{"formula": "Hf3TiC2N2", "sg": "P4mm", "case": "S substituting for N (next to 2 Hf and 4 Ti), 1 in 8", "xc": "AM05", "density of states within about 0.4 eV of the Fermi level [states/eV per atom]": 0.212}
{"formula": "Al₄Hf₂C₅", "sg": "R-3m", "xc": "PBEsol", "density of states within about 0.4 eV of the Fermi level [states/eV per atom]": 0.151}
{"formula": "beta1-NiZn", "sg": "P4/mmm", "case": "neutral Zn on the Ni site (ZnNi), cell size N_atoms = 32", "xc": "r2SCAN+rVV10", "density of states within about 0.4 eV of the Fermi level [states/eV per atom]": 0.353}
{"formula": "TaMoS₃Te", "sg": "P3m1", "case": "Br-for-S substitution (BrS) (site 3 of 3), 1 out of 12", "xc": "r2SCAN+D3(BJ)", "density of states within about 0.4 eV of the Fermi level [states/eV per atom]": 0.258}
{"formula": "θ-CuGa₂", "case": "Pt-for-Cu substitution (PtCu), doped with 12.5% platinum and biaxially strained by -0.75% in the (001) plane", "xc": "PBE", "density of states within about 0.4 eV of the Fermi level [states/eV per atom]": 0.265}
{"formula": "V₂CoNiSiGe", "sg": "I2₁2₁2₁", "xc": "BLYP", "remark": "doubtful", "density of states within about 0.4 eV of the Fermi level [states/eV per atom]": 0.699, "spin polarisation near the Fermi level [%]": 61.91}
{"formula": "Li2Mg3As2Se", "sg": "P4/mmm", "case": "Bi substituting for Se, 1 in 4", "xc": "PBEsol", "remark": "doubtful", "density of states within about 0.4 eV of the Fermi level [states/eV per atom]": 0.300}
{"formula": "Ga₂Al₂NAsP₂", "sg": "Pm", "xc": "PBEsol", "remark": "doubtful", "density of states within about 0.4 eV of the Fermi level [states/eV per atom]": 0.086}
{"formula": "WHf₂MoSe₈", "sg": "Pmm2", "xc": "LDA", "density of states within about 0.4 eV of the Fermi level [states/eV per atom]": 0.553}
{"formula": "HfNbCN", "sg": "R3m", "xc": "PBE", "density of states within about 0.4 eV of the Fermi level [states/eV per atom]": 0.304}
{"formula": "ScHfZr₃AlN₂", "sg": "P3m1", "xc": "PBE+rVV10L", "density of states within about 0.4 eV of the Fermi level [states/eV per atom]": 0.666}
{"formula": "WTaTe₄", "sg": "P-6m2", "xc": "LAK", "density of states within about 0.4 eV of the Fermi level [states/eV per atom]": 0.394}